DFT results

formula	space group	system	functional	result
MgIr2	P63/mmc	neutral Ir vacancy (12-fold site), 36-atom cell	rev-vdW-DF2	electronic DOS in a window of about ±0.4 eV centered on the Fermi energy 0.714 states/eV per atom
GaZnIr2	Fm-3m, cubic	In_Ga center, 1 in every 8 substituted	r²SCAN+rVV10	electronic DOS in a window of about ±0.4 eV centered on the Fermi energy 0.280 states/eV per atom
SrSc2In3	P4/mmm	Cd substituting for In (14-fold site), 1 in 12	r²SCAN	electronic DOS in a window of about ±0.4 eV centered on the Fermi energy 0.638 states/eV per atom
Nb2PdS2Se4	C2/m, monoclinic	S_Se (q = 0) center (next to 2 Nb and 1 Pd), periodic cell with 27 atoms	HSE	electronic DOS in a window of about ±0.4 eV centered on the Fermi energy 0.126 states/eV per atom
Hf3Te2	I4/mmm, tetragonal	Ti_Hf center (10-fold site), 3.7% Ti-doped	N12	electronic DOS in a window of about ±0.4 eV centered on the Fermi energy 0.598 states/eV per atom
RhAu2Bi4	C2/m	-	HSEsol	electronic DOS in a window of about ±0.4 eV centered on the Fermi energy 0.394 states/eV per atom
Cu2BaP4	Fddd, orthorhombic	-	N12	electronic DOS in a window of about ±0.4 eV centered on the Fermi energy 0.155 states/eV per atom
NiTi2B2	P4/mbm, tetragonal	Pd_Ni center, 1 in every 8 substituted	GGA-PBEsol	electronic DOS in a window of about ±0.4 eV centered on the Fermi energy 0.616 states/eV per atom
GaPd2Sc2	Immm, orthorhombic	-	SOGGA	electronic DOS in a window of about ±0.4 eV centered on the Fermi energy 0.706 states/eV per atom
L12 Al3Ti	-	Ni_Al center, 1 in every 24 substituted	DFT-LDA	electronic DOS in a window of about ±0.4 eV centered on the Fermi energy 0.506 states/eV per atom
Pt2SnSTe4Se	Cm, monoclinic	-	optB88-vdW	electronic DOS in a window of about ±0.4 eV centered on the Fermi energy 0.254 states/eV per atom
LiYbS2	R-3m	Cl substituting for S, 1 in 14	GGA-PBEsol	electronic DOS in a window of about ±0.4 eV centered on the Fermi energy 3.173 states/eV per atom
Ag	Im-3m, cubic	-	SCAN	electronic DOS in a window of about ±0.4 eV centered on the Fermi energy 0.291 states/eV per atom
Al3PtTa2	P63/mmc, hexagonal	-	GGA-PBEsol	electronic DOS in a window of about ±0.4 eV centered on the Fermi energy 0.381 states/eV per atom; Hill shear modulus 114.9 GPa; Young's modulus (Voigt–Reuss–Hill average) 287.0 GPa; C11 333.9 GPa; C12 96.94 GPa; C13 122.2 GPa
Ca3Pd2Au7	C2/m	-	HSEsol	electronic DOS in a window of about ±0.4 eV centered on the Fermi energy 0.295 states/eV per atom
TiMnGaC	P-6m2	N substituting for C, 1 in 8	HSE	electronic DOS in a window of about ±0.4 eV centered on the Fermi energy 0.269 states/eV per atom; near-EF spin polarization -24.71 %; cell spin magnetic moment 28.74 μ_B; maximum site-projected spin moment 3.730 μ_B
CuPd3Y4	Pmm2, orthorhombic	La_Y center (next to 7 Pd), 1 in every 16 substituted	GGA-PBEsol	electronic DOS in a window of about ±0.4 eV centered on the Fermi energy 0.679 states/eV per atom
Sc3RhPt3	R-3	Au substituting for Rh (14-fold site), 1 in 4	r²SCAN	electronic DOS in a window of about ±0.4 eV centered on the Fermi energy 0.473 states/eV per atom
CuCo2Ti2	P4/mbm, tetragonal	-	DFT-LDA	electronic DOS in a window of about ±0.4 eV centered on the Fermi energy 0.776 states/eV per atom
Ba2SrAlO	P4/mmm	-	r²SCAN	electronic DOS in a window of about ±0.4 eV centered on the Fermi energy 0.655 states/eV per atom; Hill shear modulus 21.39 GPa; Young's modulus (Voigt–Reuss–Hill average) 53.69 GPa; C11 59.72 GPa; C12 16.00 GPa; C13 29.11 GPa
MnPt2Ag	P2/m	Cu substituting for Pt, 1 in 16	r²SCAN	electronic DOS in a window of about ±0.4 eV centered on the Fermi energy 0.457 states/eV per atom; cell spin magnetic moment 0.000 μ_B; maximum site-projected spin moment 4.083 μ_B
Al8Cu3Ru	Pm-3m, cubic	Pd_Cu center, 1 in every 6 substituted	HSEsol	electronic DOS in a window of about ±0.4 eV centered on the Fermi energy 0.350 states/eV per atom
Cu3AsTe4	I-42m	neutral As vacancy, 32-atom cell	HSE	electronic DOS in a window of about ±0.4 eV centered on the Fermi energy 0.371 states/eV per atom
Co3NbTi2	C2/c, monoclinic	-	r²SCAN	electronic DOS in a window of about ±0.4 eV centered on the Fermi energy 0.733 states/eV per atom
Fe14MnGe	Cmmm, orthorhombic	Ge_Fe (q = 0) center (site 4 of 6), periodic cell with 32 atoms	GGA-PBEsol	electronic DOS in a window of about ±0.4 eV centered on the Fermi energy 0.975 states/eV per atom; near-EF spin polarization 19.76 %; cell spin magnetic moment 58.42 μ_B; maximum site-projected spin moment 2.235 μ_B
Ca2Ni4InSb3	C222	Ba substituting for Ca, 1 in 6	AM05	electronic DOS in a window of about ±0.4 eV centered on the Fermi energy 0.591 states/eV per atom
Ru	R-3m, rhombohedral	-	rev-vdW-DF2	electronic DOS in a window of about ±0.4 eV centered on the Fermi energy 0.883 states/eV per atom
Ga2Ti6P	P-62m, hexagonal	-	optB86b-vdW	electronic DOS in a window of about ±0.4 eV centered on the Fermi energy 0.996 states/eV per atom
In3Ni2	P-3m1, trigonal	Cr_In center (11-fold site), 1 in every 18 substituted	r²SCAN	electronic DOS in a window of about ±0.4 eV centered on the Fermi energy 0.385 states/eV per atom; near-EF spin polarization 8.29 %; cell spin magnetic moment 4.138 μ_B; maximum site-projected spin moment 3.664 μ_B
orthorhombic perovskite RuCaO3	-	-	r²SCAN	electronic DOS in a window of about ±0.4 eV centered on the Fermi energy 0.787 states/eV per atom
Ga3AgCa	Fmm2, orthorhombic	-	GGA-PBEsol	electronic DOS in a window of about ±0.4 eV centered on the Fermi energy 0.338 states/eV per atom
Zn4CoZr	Pmma, orthorhombic	-	MS-PBEl	electronic DOS in a window of about ±0.4 eV centered on the Fermi energy 0.480 states/eV per atom